DFT results

Sr2ZnNbO6 [P21/c] by r2SCAN -> magnetization 0.093 T, spin polarization at E_F -92 %
Y4Bi2Sb [I-42d, #122] by r²SCAN+rVV10 -> magnetization 0.16 T, spin polarization at E_F -1 %
MnAu6In [C2/m] by r2SCAN -> magnetization 0.36 T, spin polarization at E_F -7 %
SrCa2Ga [Pnma, #62] by r2SCAN -> magnetization 0.078 T, spin polarization at E_F 89 %
Fe2NiB2 [P4/mbm, #127] by r2SCAN -> magnetization 1.34 T, spin polarization at E_F -25 %
RbNiFeF6 [P312] by r²SCAN+U -> magnetization 0.24 T
LiNb8O14 [Pbam, #55] by r2SCAN -> magnetization 0.042 T, spin polarization at E_F -79 %
Ba3GaO5 [I4/mcm, #140] by r2SCAN -> magnetization 0.075 T, spin polarization at E_F -100 %
Ti5FeRh4 [P4/mmm] by r2SCAN -> magnetization 0.011 T, spin polarization at E_F 27 %
U2Ru3Be [R-3m, #166] by r2SCAN -> magnetization 0.29 T, spin polarization at E_F 46 %
NaIn2UBr6 [R3, #146] by r²SCAN+U -> magnetization 0.096 T
C10H10CoN12O2 [P2_1/c, #14] by r²SCAN+rVV10 -> magnetization 0.10 T
RaUBr6 [Cc, #9] by r²SCAN+rVV10 -> magnetization 0.075 T
Ti3Te [Pm-3n] by r2SCAN -> magnetization 0.23 T, spin polarization at E_F -28 %
Rb3WF6 [P4/mnc] by r²SCAN+U -> magnetization 0.18 T
CaFeTeO6 [P-31c, #163] by r²SCAN+U -> magnetization 0.41 T
Fe6CoPd [R-3m, #166] by r2SCAN -> magnetization 2.28 T, spin polarization at E_F -18 %
K4MgF5 [I4/m] by r2SCAN -> magnetization 0.026 T, spin polarization at E_F -38 %
LaYMg2 [P4/mmm] by r2SCAN -> magnetization 0.002 T, spin polarization at E_F -4 %
Ba4InO [Cmcm, #63] by r²SCAN+rVV10 -> magnetization 0.056 T, spin polarization at E_F 66 %
Cs3RbCr2Br9 [P-3m1, #164] by r²SCAN+U+rVV10 -> magnetization 0.16 T
Sc5As2P2 [Cmce, #64] by r2SCAN -> magnetization 0.14 T, spin polarization at E_F 5 %
UHSeS [R3m, #160] by r²SCAN+rVV10 -> magnetization 0.15 T
CaNiPuS3 [Cmcm, #63] by r2SCAN -> magnetization 0.38 T, spin polarization at E_F 100 %